Calculated properties

According to harmonic transition-state theory on r2SCAN+rVV10//rev-vdW-DF2, the reaction MoO2Cl2* → MoO2Cl* + Cl* on Si-terminated tetragonal MoSi2(112) (remark: the same calculation in rev-vdW-DF2 missed its lab check on barriers; the surface itself rearranges) has a log10 of the site-normalized backward rate constant in s⁻¹ at unit coverages, 300 °C of 1.2.
At the harmonic transition-state theory on rev-vdW-DF2 level, the reaction IrCp(CO)2* + O* → Ir(cyclo[CCHCHCHCH])(CO)2* + OH* on Ir(211) (remark: this method missed its lab check on barriers) shows a log10 of the site-normalized backward rate constant in s⁻¹ at unit coverages, 300 °C of -9.3.
At the harmonic transition-state theory on RPBE//rev-vdW-DF2 level, the decomposition of surface-bound Al(CH₃)Cl₂ to surface-bound Al(CH₃)Cl and chlorine adatom on Co(0001) (remark: an earlier saddle may be higher; a reactant or product has no intact minimum; further bonds break past the saddle) shows a log10 of the site-normalized backward rate constant in s⁻¹ at unit coverages, 300 °C of 10.9.
According to harmonic transition-state theory on rev-vdW-DF2, the reaction HCl* → Cl* + H* on Al/Ni-terminated NiAl(110) precovered with 8.5 O per nm² (slab cell with a surface area of 0.94 nm²) (remark: this method missed its lab check on clean surfaces' barriers; the surface itself rearranges; the layer rearranges into a higher form than its reference, and a lower one may exist; the barrier may be too high, as the path starts above the reactants' lowest state) has a log10 of the site-normalized backward rate constant in s⁻¹ at unit coverages, 300 °C of 3.3.